Calculated properties

- rubidium trimolybdate (Rb2Mo3O10) (C2/c): r²SCAN energy of the self-trapped electron level below the conduction band edge 1.80 eV, electron self-trapping energy 0.81 eV, electron self-trapping energy at a metal or metalloid site 0.81 eV
- Ga2Au3Ba (Pnma): r²SCAN cell volume per atom 22.0 Å3/atom
- RbPbAsO4 (P21/m): r²SCAN bulk modulus B0 17 GPa
- Pd7Ni5 (C2/m): r²SCAN shear modulus G 64 GPa, tensile modulus 171 GPa